Computed values

Within DFT-r2SCAN, monoclinic Ti6GaC3 (space group P21/m) (remark: the magnetic order is undecided) is found to have a maximum on-site magnetic moment of 0.09 Bohr magnetons, a saturation magnetization of 0.04 T and a modulus of the electron spin polarization P(EF) of 9 %. Within DFT-r2SCAN, tetragonal TiPt6Sn (space group P4/mmm) is found to have a modulus of rigidity of 79 GPa and a Young's modulus of elasticity of 214 GPa. Within DFT-r2SCAN, phenacite-type LiZnAsO4 is found to have a calculated minimum direct energy gap of 3.85 eV. Within r²SCAN+rVV10, ZnReSbO7 (space group P-3) is found to have a magnetization M of 0.00 μB per atom. CsSrMgF5 (space group P4/nmm) was studied in r²SCAN+rVV10, where its magnetization M equals 0.00 μB per atom. Within DFT-r2SCAN, Ba9Pd6O2 (space group P-62m) is found to have a magnetization M of 0.00 μB per atom. hexagonal Sc2TaAlC2 (space group P63/mmc) was studied in DFT-r2SCAN, where its D_calc equals 6.00 g cm⁻³, its energy above the lowest-energy combination of other phases equals 23 meV per atom, its cohesive energy (E_coh) equals 6.52 eV/atom and its N(EF) equals 0.35 per eV per atom. Within DFT-r2SCAN, orthorhombic Ni12Zn9Sn2Ge (space group Pmmm) is found to have a D_calc of 9.05 g cm⁻³, an energy above the lowest-energy combination of other phases of 39 meV per atom, a cohesive energy (E_coh) of 3.52 eV/atom and a N(EF) of 0.51 per eV per atom. B2 RhIn (211) was studied in DFT-PBEsol, where its work function φ equals 4.55 eV. Within DFT-HSE06, rhombohedral Ti3Sn2O8 (space group R-3m) is found to have a calculated minimum direct energy gap of 2.32 eV and a calculated band-gap energy (incl. SOC) of 2.30 eV. Within r²SCAN+rVV10, Ba40MoGeBi14O16 (space group I4/mmm) is found to have an atomic volume of 33.9 Å3/atom. Within DFT-r2SCAN, cubic PdTlSi (space group P213) is found to have a magnetization M of 0.00 μB per atom. Within r²SCAN+rVV10, orthorhombic TaVS4 (space group Pmc21) is found to have a D_calc of 5.14 g cm⁻³, an energy above the lowest-energy combination of other phases of 9 meV per atom, a cohesive energy (E_coh) of 5.41 eV/atom and a N(EF) of 0.16 per eV per atom. monoclinic NiPt3Si4 (011) (space group Pm) (spin-unpolarized) was studied in DFT-PBEsol, where its specific surface energy equals 1.47 J m-2. P on the Si site in triclinic ordered Ge0.0625Si0.9375 (space group P1) was studied in a hydrogen-like model (on r²SCAN's band mass) (remark: a hydrogen-like estimate), where its dopant donor ionization energy EC − ED equals 0.03 eV and its min(ET − EV, EC − ET) for the deepest defect level equals 0.03 eV. monoclinic BiRuS (space group Pc) was studied in DFT-r2SCAN, where its calculated band-gap energy equals 0.47 eV.